First-principles data

ZrCo4Ge6 (I-42m) by r2SCAN -> plasma energy 2.82 eV, rms band velocity at the Fermi level 3.19 ×10⁵ m/s, ρλ 21.1 ×10⁻¹⁶ Ω m², plasma frequency along the direction where it is lowest 2.29 eV, Drude plasma energy (maximum over directions) 3.05 eV, ρλ along the most favorable axis 18.5 ×10⁻¹⁶ Ω m²